DFT results

Crystal; Symmetry; System; Theory; ΔE_sub [eV]
PdNi4AlP; No. 123; germanium substitutional on aluminum, 1 out of 4; HSE06; 1.27